{"formula": "tetragonal InNPb", "sg": "P4/nmm", "xc": "r2SCAN", "density of states within about 0.2 eV of the Fermi energy [states/eV per atom]": 0.306}
{"formula": "cubic Co2Ge", "sg": "Fm-3m", "xc": "HSE06", "remark": "doubtful", "magnetic moment [Bohr magnetons per atom]": 0.40}
{"formula": "rhombohedral AlAsInP", "sg": "R3m", "xc": "optB86b-vdW", "volume per atom [Å3/atom]": 24.5}
{"formula": "tetragonal GaPdRuTi", "sg": "I-4m2", "xc": "HSE06", "lowest zone-center optical phonon frequency (negative if imaginary) [cm⁻¹]": 139.8}